DFT results

We ran DFT-r2SCAN on ordered CaPbTe0.5S1.5 [I4/mmm, #139] and found that its bulk elastic modulus is 52 GPa.